Computed values

With HSE06//r²SCAN+rVV10, we obtain for initially bare a-HfO₂ with 10.0 HCl adsorbed per nm² (1.20 nm² cell) (remark: a rebuilt layer, which a real surface needn't reach; one patch of a glass that a learned potential made) a change in the vacuum level from the unmodified surface, with potentials aligned deep in the slab of 0.93 eV.

Calculations on the reaction [CH3S]* + HfCp(NMe2)3 → NMe2* + [CH3S]Hf(C5H5)(NMe2)2 (HfCp(NMe2)3 = (cyclopentadienyl)tris(dimethylamido)hafnium) at a full inhibitor layer of methanethiol (bound by MeSH → CH3S* + ½ H2; 8.1 per nm²), less one molecule per cell, on clean (110) facet of W (1.48 nm² cell, gas at 10 Pa) with transition-state theory on rev-vdW-DF2//r²SCAN+rVV10 (remark: not checked against measurements; from a constrained structure, not a true saddle; its electronic state is in doubt; the final products' energy is unknown; the reference layer relaxed to a lower form; with estimated vibrations) yield a lg(r_net / s⁻¹) per site, competing pathways excluded, T = 150 °C of -63.0, a lg(r_net / s⁻¹) per site, competing pathways excluded, T = 250 °C of -52.3 and a lg(r_net / s⁻¹) per site, competing pathways excluded, T = 350 °C of -45.1.

With PBE0-D3(BJ)//ωB97X-D3(BJ), we obtain for gaseous In(acac) (name: (acetylacetonato)indium) (remark: not checked against measurements; the ion is at best metastable) an AEA of 0.09 eV and a VDE (anion) of 0.45 eV.

Calculations on the gas-phase ion-pair formation e⁻ + CuCl(C2Me2) → Cu(C2Me2)⁺ + Cl⁻ + e⁻ (C2Me2: 2-butyne) with PBE0-D3(BJ)//ωB97X-D3(BJ) (remark: not checked against measurements) yield a 0 K thermochemical limit for the reaction of 7.18 eV.

With HSE06 on r²SCAN+rVV10 geometries, we obtain for sphalerite-structure Al₀.₇₅Sc₀.₂₅N:Lu (4.17 at.% of cations) (stress-free, one quasi-random Al34Sc12Lu2N48 cell) (remark: this method missed its lab check) a computed band gap (counting any defect levels) of 4.01 eV.

Calculations on *CH₃CHCH₂N(CH₃)CH₃ → *CH₃CHCHN(CH₃)CH₃ + *H on the Ni/Si-terminated NiSi(111) facet with optB88-vdW//rev-vdW-DF2 (remark: not checked against measurements) yield a reaction energy with each species adsorbed separately of -0.10 eV.

Calculations on the Cu + Pt system (two neutral atoms in free space) (lowest electronic state found) with scalar-relativistic r²SCAN yield a highest occupied one-electron energy level at an internuclear separation of 0.35 Å of -1.77 eV, a highest occupied one-electron energy level at an internuclear separation of 0.4 Å of -1.90 eV, a highest occupied one-electron energy level at an internuclear separation of 0.45 Å of -2.43 eV, a highest occupied one-electron energy level at an internuclear separation of 0.5 Å of -3.87 eV, a highest occupied one-electron energy level at an internuclear separation of 0.6 Å of -5.72 eV and a highest occupied one-electron energy level at an internuclear separation of 0.7 Å of -5.45 eV.

With harmonic transition-state theory on RPBE//rev-vdW-DF2, we obtain for *MoOCl₄ → *MoOCl₃ + *Cl on CH₃*-precovered Mo(110), 7.1 CH₃* nm⁻² (1.12 nm² cell) (remark: the barrier may be too high, as the path starts above the reactants' lowest state; the layer rearranges into a higher form than its reference, and a lower one may exist; may be too fast, as any rise to the separated fragments isn't counted) a log₁₀ of the reaction probability per gas-surface collision at 300 °C, without blocking by the layer of -14.9.

With HSE06 on r²SCAN geometries, we obtain for a Zn atom (neighbours O at 1.93, 1.95, 2.01 and 2.10 Å; nearest metal Zn at 2.76 Å; 5.08 Å from the defect) at an O vacancy (charge +1; the missing O was bonded to 1 Ga and 3 Zn; nearest metals Ga at 1.9 Å, Zn at 2.2 Å, Zn at 2.3 Å, Zn at 2.5 Å and Zn at 3.5 Å) in amorphous Ga-Zn oxide (Ga:Zn = 1:2) (remark: a learned potential made the glass; it may ionize in a larger cell; this form is never the stable one in HSE06) a l = 0 component of the spin population in the atom's PAW augmentation sphere of 0.005 electrons, an on-site p spin magnetisation within the PAW radius of 0.004 electrons and a net spin of d character in the atom's projector augmented-wave sphere of 0.001 electrons.

With r²SCAN+rVV10, we obtain for initially bare amorphous InGaZnO4, after adsorbing 7.7 HF per nm² (1.16 nm² cell) (remark: a rebuilt layer, which a real surface needn't reach; one patch of a glass that a learned potential made) a mean Bader charge (added F bonded to 1 Ga and 1 Zn) of -0.76 e, a mean F-Zn bond length (added F bonded to 1 Ga and 1 Zn) of 2.089 Å and a mean F-Ga bond length (added F bonded to 1 Ga and 1 Zn) of 1.858 Å.

Calculations on a missing Zr atom in AlZr (Cmcm) with PBEsol + dilute-defect thermodynamics (remark: the same calculation in r2SCAN missed its lab check on diffusion in compounds) yield an apparent activation energy of defect formation at 300 °C in the perfectly stoichiometric compound of 2.97 eV, an apparent defect formation energy at 300 °C, 0.2 at.% excess Al of 2.39 eV and an apparent defect formation energy at 300 °C, 0.2 at.% excess Zr of 3.55 eV.

Calculations on SiH₂N(CH₃)₂ dissociation into N(CH₃)₂ and SiH₂ on the Si-terminated (011) surface of IrSi (lattice axes b < a < c) with rev-vdW-DF2 yield a TS N···Si distance (bond cleavage) of 2.56 angstrom, a magnitude of the TS imaginary frequency with the slab atoms held fixed of 146 cm^-1, a net Bader charge of the adsorbate at the transition state of 0.08 e and a ZPE(TS) − ZPE(reactant state) of -0.02 eV.

Calculations on an In atom (bonded to 6 O; 3.35 Å from the defect) at interstitial H (charge +1; as a hydroxyl; nearest metals Zn at 2.2 Å, Ga at 2.5 Å, In at 2.6 Å, In at 2.9 Å and In at 2.9 Å) in non-crystalline In–Ga–Zn oxide with [In]:[Ga]:[Zn] = 3:1:2 with DFT (r2SCAN) (remark: not checked against measurements; a learned potential made the glass; without the cell's charged background, about 0.2 eV higher per unit of positive charge; with the core hole its sign may differ) yield an initial-state ΔBE(In 1s) vs. the In mean in the defect-free film of 0.10 eV and an In 1s binding energy shift without final-state effects, relative to the same atom in the absence of the defect of 0.04 eV.

With hybrid DFT (HSE06), we obtain for As on N's site in wurtzite AlN (P63mc) (charge +3, spin 1/2, about C1 symmetry, nucleus: As with 1 N at 1.97 Å and 4 Al at 2.28 to 2.53 Å, part of the defect and with the most spin) an arsenic-75 quadrupolar coupling constant CQ of -374 MHz, an asymmetry parameter η of 0.24, a N↑ − N↓ in the atom's Voronoi cell of 0.512 electrons, a local s-channel spin population (PAW-sphere projection) of 0.003 electrons, a spin-up minus spin-down p occupation in the atom's PAW sphere of 0.307 electrons and a d contribution to the site's PAW-sphere spin magnetisation of 0.005 electrons.

Calculations on the etch step (*Si)2Si(OH)2 + H2O(g) + H2O(g) → (*Si)Si(OH)3 + *SiH + H2O(g) (H2O breaking the Si-Si back bond, with a second H2O as the proton's relay; once the site has reacted with 1 H2O) on H-terminated Si(111) with one H per top-layer Si atom (1.15 nm² cell) with r²SCAN+rVV10 (remark: other bonds change too) yield a zero-point correction to the activation barrier (from an intermediate) of 0.03 eV, a zero-point contribution to the energy of the transition state above the separated reactants of 0.16 eV and a ZPVE correction to ΔE_rxn (separated products relative to separated reactants) of 0.01 eV.

Calculations on wurtzite AlN alloyed with Ca and Zr at 16.7% and 16.7% of the cation sites, respectively ((0001) film at +2% biaxial strain, one quasi-random Al32Ca8Zr8N48 cell) with DFT-PBEsol (remark: not checked against measurements) yield a c-axis longitudinal acoustic velocity with piezoelectric stiffening of 7.64 km/s.

With B2GP-PLYP-D3(BJ)//ωB97X-D3(BJ), we obtain for gaseous WF3Cl⁻ (doublet, anion of: chlorotrifluorotungsten) an electronic energy of the S = 3/2 state relative to the S = 1/2 state of 0.17 eV.

Calculations on Rh (Fm3̄m) with RPBE on rescaled r²SCAN geometries yield a bulk electronic density of states at EF of 1.38 states/(eV atom).

With ωB97M-V/SMD//B3LYP-D4, we obtain for the cleavage of the Si–O bond by H₃PO₄ in water for the Si(OSiH₃)(OH)₂-OH cluster model of SiO₂ (3 further explicit waters, etchant at 1 mol/L, associative path) (remark: this method missed its lab check) an effective activation Gibbs energy at 25 °C (maximum rise above the lowest preceding minimum, reactants included) of 54.3 kJ/mol, a log10 of the Eyring rate constant per bond (s⁻¹) at 25 °C and 1 M etchant of 3.3 and a base-10 logarithm of the second-order rate constant per bond in L/(mol·s) from the Eyring equation at 25 °C and infinite dilution of 3.3.

With PW6B95-D3(BJ)//ωB97X-D3(BJ), we obtain for gas-phase silyl group transfer between Co(CH₂CHCH₂)(CO)₃ and Si₂H₆ producing Co(SiH₃)(CO)₃ and SiH₃CH₂CHCH₂ (remark: not checked against measurements; part of the path wasn't followed, so the barrier may be higher) a ΔH‡ (298 K, singlet path, vs. separated reactants) of 80.2 kJ/mol.

With ωB97M-V//ωB97X-D3(BJ), we obtain for Si₂H₅Cl(g) dissociating to SiH₂Cl(g) and SiH₃(g) (parent molecule: chlorodisilane) (remark: not checked against measurements) a 0 K bond dissociation energy of 3.28 eV.

Calculations on wurtzite AlN with Mg on 16.7% of the cation sites and Hf on 16.7% of the cation sites ((0001) film at -2% biaxial strain, one quasi-random Al32Mg8Hf8N48 cell) with DFT (r2SCAN) (remark: not checked against measurements) yield a κ⊥ (static, perpendicular to c, fixed strain) of 8.74 and a static dielectric tensor component ε33 at fixed strain of 10.96.

With PBE0-D3(BJ)/SMD//B3LYP-D4 with no outer waters, we obtain for the aqueous conversion of [ZrCl2(H2O)6]²⁺ (dodecahedral, singlet) to [ZrCl2(H2O)5]²⁺ (pentagonal bipyramidal, singlet) (balanced by liquid water) (remark: not checked against measurements) a ΔG⦵ at 25 °C of -2.8 kJ/mol.

With detailed balance with unit sticking on rev-vdW-DF2, we obtain for CoCl2 adsorbed on Al/Co-terminated CoAl(110) (remark: this method missed its lab check on binding energies) a desorption rate constant at 200 °C, log10(k/s⁻¹) of -14.4, a desorption rate constant at 300 °C, log10(k/s⁻¹) of -8.9 and a desorption rate constant at 400 °C, log10(k/s⁻¹) of -5.1.